Computed values

formula	system	functional	remark	result
amorphous In-Zn mixed oxide with a molar In-to-Zn ratio of 2:1	O atom (bonded to 3 In and 1 Zn; 2.78 Å from the defect) at an O vacancy with one H 3.3 Å away (charge -1; as H on metal; the missing O was bonded to 3 In and 1 Zn; the metals nearest to the vacant site are In at 1.8 Å, In at 1.9 Å, In at 2.0 Å, In at 3.4 Å and In at 3.5 Å)	HSE06 on r2SCAN geometries	such values missed their lab check; a learned potential made the glass; metals trap two of the electrons, and in HSE06 such forms are almost never as stable as charge +1	¹⁷O quadrupolar coupling constant C_Q 1.62 MHz
amorphous Ga-Zn mixed oxide with a molar Ga-to-Zn ratio of 1:1	O atom (bonded to 1 Ga and 3 Zn at 1.87 to 2.08 Å), quenched structure 8, no defects	r2SCAN	such values missed their lab check; a learned potential made the glass	¹⁷O quadrupolar coupling constant C_Q -1.90 MHz; η (EFG) 0.87
amorphous In-Ga mixed oxide with a molar In-to-Ga ratio of 1:1	O atom (bonded to 1 In and 2 Ga; 2.40 Å from the defect) at interstitial H (charge -1; as a hydroxyl; nearest metals Ga at 2.6 Å, In at 2.6 Å, In at 2.6 Å, Ga at 3.1 Å and In at 3.2 Å)	r2SCAN	such values missed their lab check; a learned potential made the glass; it may ionize in a larger cell; metals trap two of the electrons, and in HSE06 such forms are almost never as stable as charge +1; includes a lasting rearrangement of the glass	¹⁷O quadrupolar coupling constant C_Q 5.22 MHz; η (EFG) 0.19
amorphous Ga-Zn oxide (Ga:Zn = 1:2)	O atom (bonded to 1 Ga and 2 Zn at 1.82 to 2.10 Å), defect-free, quenched sample 3	HSE06 on r2SCAN geometries	such values missed their lab check; a learned potential made the glass	¹⁷O quadrupolar coupling constant C_Q -5.01 MHz